Calculated properties

[r²SCAN+rVV10] P6422 TaSi2(10-10) on P4/nmm BiOCl(001) (remark: this method failed a lab check: work of separation): separation work = 0.88 J m-2
[r²SCAN+rVV10 with HSE06 band edges] D022 NbGa3 (001) deposited on rock-salt CdO (100) (remark: this method failed a lab check: a barrier's change between two metals on one substrate): barrier height Φ_Bn = -0.99 eV, barrier height Φ_Bp = 1.87 eV